Within PBE+D3(BJ), monoclinic HfMoS$_{4}$ (No. 6) (biaxial ε$_{∥}$ = -1%, (001) plane) is found to have a density of states within about 0.2 eV of the Fermi level of 0.531 states/eV per atom, an energy relative to the unstrained cell of 2.787 meV/atom and a mean in-plane stress, positive in tension of -2.266 GPa. Within r2SCAN meta-GGA, cubic Ga$_{3}$Li (No. 221) (biaxial ε$_{∥}$ = -2.4%, (111) plane) is found to have a density of states within about 0.2 eV of the Fermi level of 0.304 states/eV per atom, an energy relative to the unstrained cell of 5.530 meV/atom and a mean in-plane stress, positive in tension of -2.533 GPa.